Calculated properties

harmonic transition-state theory on r2SCAN+rVV10//rev-vdW-DF2 predicts that cyclo[CCHCHCHCH]* → cyclo[CCCHCHCH]* + H* on Ru(10-11) (remark: the same calculation in rev-vdW-DF2 missed its lab check on barriers) has a log10 of the forward rate coefficient in s⁻¹ at 200 °C of 7.9, a log10 of the forward rate coefficient in s⁻¹ at 300 °C of 8.9, a log10 of the forward rate coefficient in s⁻¹ at 400 °C of 9.6 and a log10 of the backward rate constant in site⁻¹ s⁻¹ at 300 °C and unit coverages of 6.7.
harmonic transition-state theory on rev-vdW-DF2 gives CH$_{3}$CH$_{2}$O(ads) → CH$_{3}$CHO(ads) + H(ads) on the Ir(111) surface (remark: this method missed its lab check on barriers) a log10 of the forward rate coefficient in s⁻¹ at 200 °C of 12.5, a log10 of the forward rate coefficient in s⁻¹ at 300 °C of 12.6, a log10 of the forward rate coefficient in s⁻¹ at 400 °C of 12.6 and a log10 of the backward rate constant in site⁻¹ s⁻¹ at 300 °C and unit coverages of 8.9.